{"formula": "α-cristobalite SiO2(101) surface with 4.9 single silanol groups per nm²", "case": "Si atom (in a molecule with no bond to the surface; bonded to 2 N and 2 C) of intact adsorbed SiMe2(NMe2)2, θ = 0.61 nm⁻²", "xc": "r²SCAN on r²SCAN+rVV10 geometries", "Bader charge of Si (ground state) [e]": 2.93, "Bader charge of Si (with the core hole, counting its charge) [e]": 2.43, "adsorbate's gain of Bader electrons with the core hole (which overstates the charge transfer)": 0.06}
{"formula": "bare Si(100), with buckled dimers (p(2×2))", "case": "surface Si atom (bonded to 3 Si, and to N of the adsorbate; 0.2 Å below the adsorbate-free surface's top heavy atom) beside the adsorbed product of the step SiMe3(NMe2) → SiMe3* + NMe2*, coverage 0.85 per nm²", "xc": "r²SCAN on r²SCAN+rVV10 geometries", "remark": "the product may have lower forms", "Bader charge of Si (ground state) [e]": 0.93, "Bader charge of Si (with the core hole, counting its charge) [e]": -0.23}